DFT results

La2PtPdP2 (#187), Se incorporated on the P sublattice (next to 3 Pd), 1 in 8; DFT-HSE06; mean density of states in a window of roughly ±0.4 eV centred on EF 0.353 states/eV per atom
Rh5NiIn6 (#10); DFT-r2SCAN; mean density of states in a window of roughly ±0.4 eV centred on EF 0.402 states/eV per atom